Computed values

Cu2AgAu6 [C2/m, monoclinic] by DFT-r2SCAN -> Cu-3d N(E_F) per eV per Cu atom 0.10, Ag-4d N(E_F) per eV per Ag atom 0.050, Au-5d N(E_F) per eV per Au atom 0.079
Zr3CoGa [C2/m, monoclinic] by DFT-r2SCAN -> Zr-4d N(E_F) per eV per Zr atom 1.09, Co-3d N(E_F) per eV per Co atom 0.59, Ga-4s N(E_F) per eV per Ga atom 0.036, Ga-4p N(E_F) per eV per Ga atom 0.24
ThRh3 [Pm-3m, cubic] by DFT-r2SCAN -> Th-6d N(E_F) per eV per Th atom 0.33, Th-5f N(E_F) per eV per Th atom 0.083, Rh-4d N(E_F) per eV per Rh atom 0.75
CsReCl6 [C2/c, monoclinic] by r2SCAN+rVV10 -> Re-5d N(E_F) per eV per Re atom 2.50, Cl-3p N(E_F) per eV per Cl atom 0.40
Sc4CuAgGa2 [R-3m, rhombohedral] by DFT-r2SCAN -> Sc-3d N(E_F) per eV per Sc atom 0.83, Cu-3d N(E_F) per eV per Cu atom 0.10, Ag-4d N(E_F) per eV per Ag atom 0.069, Ga-4s N(E_F) per eV per Ga atom 0.007, Ga-4p N(E_F) per eV per Ga atom 0.11
Ag5Al [P-62m, hexagonal] by DFT-r2SCAN -> Ag-4d N(E_F) per eV per Ag atom 0.039, Al-3p N(E_F) per eV per Al atom 0.46
NiPdGe2 [Pmn21] by DFT-r2SCAN -> Ni-3d N(E_F) per eV per Ni atom 0.35, Pd-4d N(E_F) per eV per Pd atom 0.15, Ge-4s N(E_F) per eV per Ge atom 0.064, Ge-4p N(E_F) per eV per Ge atom 0.21
LaNi2SnSb [P4/nmm, tetragonal] by DFT-r2SCAN -> La-5d N(E_F) per eV per La atom 0.74, La-4f N(E_F) per eV per La atom 0.11, Ni-3d N(E_F) per eV per Ni atom 0.72, Sn-5s N(E_F) per eV per Sn atom 0.041, Sn-5p N(E_F) per eV per Sn atom 0.48, Sb-5s N(E_F) per eV per Sb atom 0.095
Ag3InGa2 [Pmmn, orthorhombic] by DFT-r2SCAN -> Ag-4d N(E_F) per eV per Ag atom 0.067, In-5s N(E_F) per eV per In atom 0.078, In-5p N(E_F) per eV per In atom 0.34, Ga-4s N(E_F) per eV per Ga atom 0.10, Ga-4p N(E_F) per eV per Ga atom 0.38
YAu2In4 [P21/m] by DFT-r2SCAN -> Y-4d N(E_F) per eV per Y atom 0.59, Au-5d N(E_F) per eV per Au atom 0.058, In-5s N(E_F) per eV per In atom 0.060, In-5p N(E_F) per eV per In atom 0.21
Pd5AgS [P4/mmm, tetragonal] by DFT-r2SCAN -> Pd-4d N(E_F) per eV per Pd atom 0.34, Ag-4d N(E_F) per eV per Ag atom 0.14, S-3p N(E_F) per eV per S atom 0.48
TmIrGe [Pnma, orthorhombic] by DFT-r2SCAN -> Tm-5d N(E_F) per eV per Tm atom 0.31, Ir-5d N(E_F) per eV per Ir atom 0.28, Ge-4s N(E_F) per eV per Ge atom 0.025, Ge-4p N(E_F) per eV per Ge atom 0.19
BaMgPtAg [R3m, rhombohedral] by DFT-r2SCAN -> Ba-5d N(E_F) per eV per Ba atom 0.43, Pt-5d N(E_F) per eV per Pt atom 0.14, Ag-4d N(E_F) per eV per Ag atom 0.022
ScFe3Si2 [P6/mmm, hexagonal] by DFT-r2SCAN -> Sc-3d N(E_F) per eV per Sc atom 0.18, Fe-3d N(E_F) per eV per Fe atom 0.21, Si-3p N(E_F) per eV per Si atom 0.063
ZrF [R-3m, rhombohedral] by r2SCAN+rVV10 -> Zr-4d N(E_F) per eV per Zr atom 0.41, F-2p N(E_F) per eV per F atom 0.010
Nb4Ir5In [P4/mmm] by DFT-r2SCAN -> Nb-4d N(E_F) per eV per Nb atom 0.98, Ir-5d N(E_F) per eV per Ir atom 0.43, In-5s N(E_F) per eV per In atom 0.027, In-5p N(E_F) per eV per In atom 0.12